First-principles data

crystal & system & method & remark & Fermi level, counted upwards from the conduction band minimum, at which the ion takes two electrons and parts into a neutral O vacancy and a distant ion (charge +1) [eV] \\
\hline
substitutional fluorine impurity (F_O) in low-density (5.24 g cm⁻³) amorphous InGaZnO$_4$ & oxygen position formerly bound to gallium (1.83 Å), zinc (1.98 Å) and indium (2.05 Å) & r2SCAN & a learned potential made the glass; not checked against measurements; one site in one model & 0.37 \\